DFT results

With DFT (PBEsol), we obtain for Sn3PbS4 in Pm-3m a mean atomic volume of 24.0 Å³/atom.

Calculations on the (100) surface of TiWTe₈ in #89 (film thickness 12.9 Å) with PET-MAD-S 1.6 (machine-learned potential) yield a surface energy σ of 0.04 J m⁻².

With HSE06 hybrid DFT, we obtain for a neutral Se monovacancy in a sheet of ordered GaSe₀.₅S₀.₅ (supercell of 36 atoms) (remark: doubtful: the k-mesh, or the interpolation on it, may be too coarse) an electron affinity of 4.71 eV.

With DFT (PBE), we obtain for the (11-20) surface of In2GaAlO6 in R-3 (7.9 Å film) an electron affinity of 5.18 eV.

With PBE+D3, we obtain for the (110) surface of NaBi in P4/mmm (7.2 Å film) a workfunction of 3.69 eV.

With DFT-LDA, we obtain for the (100) surface of ordered NiGe₀.₅Si₀.₅ in #4 (film thickness 13.6 Å) a DOS within ~0.2 eV of EF of 0.379 states/eV per atom.

With DFT (PBE), we obtain for the (010) surface of GeSi₂N₄ in #11 (film thickness 7.5 Å) a surface energy σ of 2.36 J m⁻².

With DFT (PBEsol), we obtain for the (112̄0) surface of Si₂CGe in #156 (film thickness 8.6 Å) an electron affinity of 4.50 eV.